Q: What does PET-OMAD-S (machine-learned potential) give for tetragonal Ca1 H4 K1 Rb1 (I4mm)?
A: The bulk modulus is 19 GPa.